Calculated properties

crystal; symmetry; case; functional; remark; E_f [eV]
B2F8Mg; C2/m, No. 12; V(F)× center (site 1 of 3), 33-atom cell, from the pure elements; PBEsol+D3(BJ); doubtful: it includes the strain energy of another functional's geometry; 6.59